Simulation summary

| Compound | Space group | System | expt. | Functional | Remark | Result |
|---|---|---|---|---|---|---|
| Al3NiCeSi | Cm | - | - | hybrid DFT (HSE06) | doubtful: the average over energy may be far from the value at the Fermi level itself, and can even change the other way | electronic density of states near the Fermi level (within about 0.4 eV) 0.551 states/eV per atom |
| Sn3Ge8Si | Pmm2 | - | - | DFT (PBEsol) | - | electronic density of states near the Fermi level (within about 0.4 eV) 0.096 states/eV per atom |
| Eu2CN2Cl2(100) surface | C2/m | film 4.7 angstroms in thickness | - | HSE12 | - | calculated band gap E_g 3.2 eV |
| Np2NSb(11-20) surface | R-3m | film 10.0 angstroms in thickness | - | DFT (PBEsol) | doubtful: the result may have an error that comes from the set-up or the analysis | maximum local spin moment 3.044 μ_B |
| Sb6S2Se2Te5 | C2/m | 2D form, layer number N = 1 | - | GAM | - | electron affinity (EA) 4.2 eV |
| NiCl2 (nickelous chloride) | P63mc | - | NiCl2 (R-3m): band gap = 4.7 eV | HISS | - | calculated band gap E_g 5.0 eV |
| Bi2Pd3Hf3Sb | P-6 | - | - | DFT (r2SCAN) | - | electronic density of states near the Fermi level (within about 0.4 eV) 0.600 states/eV per atom |
| Y6As5Bi | C2/m | - | - | DFT (PBEsol) | - | B_0 78 GPa |
| ordered ZnSnAs0.25P1.25Sb0.5 | P1 | - | - | SevenNet-0 (machine-learned potential) | - | Hill-averaged shear modulus G_H 17.73 GPa; Hill Young's modulus E_H 48.01 GPa; highest phonon frequency at q = 0 for the cell used in the calculation 311.8 cm⁻¹; ΔE_mix vs. C2 Zn2Sn2As3Sb and C2 Zn2Sn2P3Sb -1.842 meV atom⁻¹; VRH Poisson's ratio 0.354; longitudinal acoustic velocity (polycrystalline average) 3.994 km/s |
| La5Ge2Te | Fmmm | bismuth-for-germanium substitution (Bi(Ge)) (site 2 of 2), 1 in every 8 substituted | - | DFT (PBEsol) | - | electronic density of states near the Fermi level (within about 0.4 eV) 1.164 states/eV per atom |
| In7NP6 | Imm2 | neutral phosphorus vacancy (V(P)) (site 3 of 3), cell size N_atoms = 28 | - | hybrid DFT (HSE06) | - | calculated largest spacing between adjacent energy levels near the Fermi level 0.258 eV; calculated E_LUMO − E_HOMO 0.000 eV |
| Cd3SSeTe(10-10) surface | P63mc | film 7.5 angstroms in thickness | - | DFT (r2SCAN) | - | surface formation energy 0.3 J/m^2 |
| GaBAs2 | P3m1 | neutral gallium vacancy (V(Ga)) (site 1 of 3), 48 atoms per supercell, pure elements as reference | - | BEEF-vdW | doubtful | E_form 1.3 eV |
| InGa3Se4 | - | neutral Ga vacancy (site 1 of 3) in a sheet, 32-atom cell, from the pure elements | - | hybrid DFT (HSE06) | doubtful: it includes the strain energy of another functional's geometry | E_form 2.5 eV |
| RuY2Ca(110) surface | P4/mmm | film 12.0 angstroms in thickness | - | HISS | doubtful: it includes the strain energy of another functional's geometry | surface formation energy 1.1 J/m^2 |
| SnAg4(110) surface | I4/m | film 9.2 angstroms in thickness | - | hybrid DFT (HSE06) | doubtful: it includes the strain energy of another functional's geometry | surface formation energy 0.9 J/m^2 |